Simulation summary

Compound, Case, Functional, Remark, "Core-level Ir 4f7/2 binding energy (from the Fermi level, calibrated to one measured line) [eV]", Core-level Ir 4f7/2 binding-energy shift (relative to the substrate's own line) [eV]
Ir(111) with a quarter monolayer of O adsorbed at fcc hollows in a (2×2) pattern, "surface Ir atom (bonded to 9 Ir, and to C of the adsorbate; 1.1 Å below the adsorbate-free surface's top heavy atom; one of 2 alike) beside reacted InMe3 (split into CH3In (on Ir) and 2 × CH3 (on Ir)), adsorbed at an areal density of 0.98/nm²", PBEsol ΔSCF on r²SCAN+rVV10 geometries, "its lab check passed, but had no case like this; other products may be lower", 60.39, -0.42